Simulation summary

K4Br3Cl in Pm-3m | revPBE+D3(BJ) (remark: doubtful: it includes the strain energy of another functional's geometry) | ΔE_mix vs. Fm-3m KCl and Fm-3m KBr 7.208 meV/atom